At the MACE-MPA-0 (machine-learned potential) level, ordered GeSe<sub>0.5</sub>S<sub>1.5</sub> [P1, #1] (remark: doubtful: it relaxed to a cell whose proportions differ from the given one's by over 8%) shows a volume of 29 Å³ per atom.

At the DFT (PBE) level, a (110) surface slab of Mo (thickness of about 9 Å, with substitution of the outermost Mo by W) shows a mean distance to the nearest neighbour of 2.685 Å, a height between the outermost atoms of 6.585 Å and a distance from a replaced site to the nearest atom of the rest of the film of 2.685 Å.

At the GFN1-xTB (tight binding) level, As on the Si site (site 5 of 11) in PbSi<sub>11</sub> [P3m1, #156] (1 out of 44) shows a density of states within about 0.4 eV of the Fermi level of 0.241 states/eV per atom.

According to r2SCAN+rVV10, a neutral Se-site vacancy (site 4 of 4) in WSSe [P3m1, #156] (pure-element reservoirs, 36-atom supercell) (remark: doubtful: it includes the strain energy of another functional's geometry) has a defect formation energy of 2.7 eV.

At the DFT-LDA level, NbSiC<sub>2</sub> [Pm, #6] shows a density of states within about 0.4 eV of the Fermi level of 0.325 states/eV per atom.

At the DFT (PBE) level, As on the Si site (site 1 of 3) in ordered Sn<sub>0.5</sub>Ge<sub>0.125</sub>Si<sub>0.375</sub> [Pmm2, #25] (with 16.7% arsenic) shows a lattice constant a of 4.408 Å, a lattice constant b of 4.312 Å, a lattice constant c of 12.11 Å, a mean distance from the doped site to its 4 nearest neighbours of 2.644 Å and a change in volume per atom of 1.735 %.

At the DFT (PBE) level, the (11-20) surface of ordered Ge<sub>0.5</sub>SiSn<sub>0.5</sub>C [P3m1, #156] (5.2 Å thick film) shows an ionization potential of 4.4 eV.

At the DFT (PBE) level, a neutral S-site vacancy (site 2 of 3) in ordered HgS<sub>0.6</sub>Te<sub>0.4</sub> [Cm, #8] (pure-element reservoirs, 30-atom supercell) shows a defect formation energy of 0.8 eV.